DFT results

Formula; Symmetry; System; Theory; Result
MgCdZn2Te4; Cm; biaxial ε∥ = +1.5%, (001) plane; DFT-PBE; mean electron effective mass 0.09 m_e
MgZnSeTe; Pmm2; biaxial ε∥ = +1%, (001) plane; PET-OMat-S (machine-learned potential); "energy relative to the unstrained cell 0.926 meV/atom; mean in-plane stress, positive in tension 0.513 GPa"
ordered Hf0.5Zr0.5W2; F-43m; biaxial ε∥ = +4.5%, (001) plane; TPSS; density of states within about 0.2 eV of the Fermi level 0.474 states/eV per atom
HfZrCN; R3m; -0.75% biaxial strain in the (0001) plane; DFT-PBEsol; strain normal to the (0001) plane 0.467 %
SmMn2AlAs; I4mm; -; DFT-PBEsol; formation energy -0.36 eV/atom
W5Mo2; Fmmm; +2.4% uniaxial strain parallel to [010]; DFT-r2SCAN; "density of states within about 0.2 eV of the Fermi level 0.469 states/eV per atom; energy relative to the unstrained cell 10.39 meV/atom; uniaxial stress, positive in tension 8.804 GPa"
Ga8SnGeO16; P-1; -; MACE-MPA-0+D3(BJ) (machine-learned potential); volume 11.5 Å³/atom
TiCrN2; P3m1; -; DFT-PBEsol; "density of states within about 0.2 eV of the Fermi level 0.687 states/eV per atom; mean Fermi velocity 3.259 10⁵ m/s; spin polarisation near the Fermi level -17.84 %; largest spin moment on one atom 2.051 μB"